DFT results

We ran DFT (LDA) on Sc2InN (space group P63/mmc) and found that its computed band gap Eg is 0.00 eV.